DFT results

BeO$_2$Pb [C222$_1$] by a learned potential -> energy of the lowest competing structure from a structure search relative to this crystal (both relaxed with an MLIP only) -128 meV/atom
Au$_3$InSb$_2$ [Cmcm] by a learned potential -> energy of the lowest competing structure from a structure search relative to this crystal (both relaxed with an MLIP only) -8 meV/atom